| compound | space group | theory | mixing energy relative to CdSnAs2 and ZnSnAs2 in the I-42d structure [meV atom⁻¹] |
|---|---|---|---|
| ordered Zn0.5Cd0.5SnAs2 | I-4, no. 82 | PBEsol+D3(BJ)+U | 4.892 |